| Compound | Symmetry | System | Functional | Result | measured |
|---|---|---|---|---|---|
| zinc-blende HfC | F-43m | - | PET-MAD-S 1.6 (machine-learned potential) | shear modulus (Hill average) 52.09 GPa; Young's modulus (Hill average) 139.8 GPa; elastic constant C11 190.4 GPa; elastic constant C12 126.4 GPa; elastic constant C44 72.25 GPa | HfC (Fm-3m): shear modulus 179 GPa (ceramic, 298 K, self-bonded sintered compact), Young's modulus 464 GPa |
| cubic Sc2O3 | Ia-3 | neutral Sc interstitial, 40-atom cell | PBEsol | largest spin moment on one atom 0.143 μB | - |